{"formula": "AlInN2", "sg": "P3m1, #156", "experiment": "Al0.5In0.5N (alloy, wurtzite, P63mc): optical gap 2.56 eV (film, sputtered on sapphire, degenerate n-type 10^20-10^21 cm-3, Burstein-Moss shifted)", "xc": "GW (G0W0 from PBE)", "computed bandgap [eV]": 1.91}
{"formula": "HfO6SnSr2", "sg": "Fm-3m, #225", "xc": "PBEsol", "V/N [Å³/atom]": 13.6}